Mo3Al in Pm-3n, cubic, Zn incorporated on the Mo sublattice (Zn_Mo), rich limits set by the pure elements or spontaneous vacancies, ignoring other compounds by optB86b-vdW on r2SCAN geometries (remark: not checked against measurements) -> heat of solution of bulk zinc at the Mo-rich limit 1.62 eV, heat of solution of bulk zinc at the Al-rich limit 1.31 eV
orthorhombic Pca2_1 Hf0.5Zr0.5O2:Sr (3.12% of cation sites) with compensating vacancies on 1.56% and additional uncompensated vacancies on 3.12% of the O sites, stress-free, one quasi-random Zr16Hf15SrO61 cell, single domain, axis 1 the long one and 3 along the polarization as counted from fluorite by LDA (remark: not checked against measurements) -> piezoelectric stress coefficient e33 -1.50 C m⁻², piezoelectric stress coefficient e31 -0.76 C m⁻², piezoelectric stress coefficient e32 -1.30 C m⁻², piezoelectric stress coefficient e15 0.03 C m⁻², piezoelectric stress coefficient e24 0.78 C m⁻²
wurtzite GaN with 8.33% Zn and 8.33% Zr on the cation sublattice, (0001) film at 0% biaxial strain, one quasi-random Ga40Zn4Zr4N48 cell, uniform polarization reversal through the layered hexagonal structure by HSE06 on r2SCAN+rVV10 geometries (remark: not checked against measurements) -> energy barrier to polarisation reversal, ΔE_b 447.8 meV per formula unit
hydroxylated α-cristobalite SiO2(101) with 4.9 single silanols per nm², reaction O-Cu(acac)* + H2 → O-CuH* + Hacac (co-reactant's ligand exchange; following O-H* + Cu(acac)2 → O-Cu(acac)* + Hacac; the grafted Cu is bonded to one O of the surface), 1.63 nm² cell by transition-state theory on r2SCAN+rVV10 (remark: this method missed its lab check on barriers; the products lie above the transition state) -> log10 of the reaction rate per free site in s⁻¹ from the gas at 1 Torr and 100 °C -11.9, log10 of the reaction rate per free site in s⁻¹ from the gas at 1 Torr and 200 °C -8.7, log10 of the reaction rate per free site in s⁻¹ from the gas at 1 Torr and 300 °C -6.6, log10 of the reaction rate per free site in s⁻¹ from the gas at 1 Torr and 400 °C -5.1